Crystal; System; Functional; Remark; Result
an isolated pair of neutral In and W atoms; lowest electronic state found, the interaction energy over the bare nuclei's repulsion; scalar-relativistic r2SCAN; "not checked against measurements; lacks spin-orbit coupling, which matters here"; "screening function (1.8 Å apart) 0.000325; screening function (2 Å apart) 0.000127; screening function (2.2 Å apart) 1.92e-05; screening function (2.4 Å apart) -4.04e-05; screening function (2.6 Å apart) -7.51e-05"
an isolated pair of neutral As and Te atoms; lowest electronic state found, the interaction energy over the bare nuclei's repulsion; scalar-relativistic r2SCAN; not checked against measurements; "screening function (1.4 Å apart) 0.00203; screening function (1.5 Å apart) 0.00138; screening function (1.6 Å apart) 0.000893; screening function (1.8 Å apart) 0.000250; screening function (2 Å apart) -8.9e-05; screening function (2.2 Å apart) -0.000242"
Al + Ga system (two neutral atoms in free space); lowest electronic state found, the interaction energy over the bare nuclei's repulsion; scalar-relativistic r2SCAN; not checked against measurements; "screening function (0.2 Å apart) 0.265; screening function (0.25 Å apart) 0.209; screening function (0.3 Å apart) 0.164; screening function (0.35 Å apart) 0.130; screening function (0.4 Å apart) 0.103; screening function (0.45 Å apart) 0.0833"
Kr + Tc system (two neutral atoms in free space); lowest electronic state found, the interaction energy over the bare nuclei's repulsion; scalar-relativistic r2SCAN; not checked against measurements; "screening function (0.7 Å apart) 0.0236; screening function (0.8 Å apart) 0.0169; screening function (0.9 Å apart) 0.0122"